compound, case, functional, remark, result
a-HfO2 slab with 6.7 surface OH per nm², "reaction O-H* + MoCl5 → O-MoCl4* + HCl at a full inhibitor layer of trimethoxy(propyl)silane (bound by Si(nPr)(OMe)3 + H* → SiC5H13O2* + CH4O; 2.5 per nm²), 1.19 nm² cell", r2SCAN+rVV10, "not checked against measurements; from a constrained structure, not a true saddle; one patch of a glass that a learned potential made; the true top may be higher", "transition-state energy (relative to the separated reactants) 0.90 eV; activation barrier (from the adsorbed state) 1.55 eV; shift of the transition-state energy by the inhibitor (inhibited less uninhibited surface, each at its best site) 2.84 eV"
a-SiO2 slab with 4.1 surface OH per nm², "TiI4 adsorbed on a full inhibitor layer of (dimethylamino)trimethylsilane (bound by SiMe3(NMe2) + H* → SiC3H9* + C2H7N; 2.8 per nm²), less one molecule per cell,, 1.45 nm² cell", rev-vdW-DF2//r2SCAN+rVV10, not checked against measurements; one patch of a glass that a learned potential made; the slab has a lower form, molecular adsorption energy (negative if bound) -0.51 eV
clean (100)-oriented TiN surface, "reaction Ru(cymene)(chd) → Ru(chd)* + cymene* (Ru(cymene)(chd) = (1,3-cyclohexadiene)(p-cymene)ruthenium) at a full inhibitor layer of aniline (bound by aniline → C6H6N* + ½ H2; 4.5 per nm²), less one molecule per cell,, 1.78 nm² cell", optB88-vdW//r2SCAN+rVV10, "not checked against measurements; from a constrained structure, not a true saddle; its electronic state is in doubt; the inhibitors move aside, over an unknown barrier", activation barrier (from the adsorbed state) 5.46 eV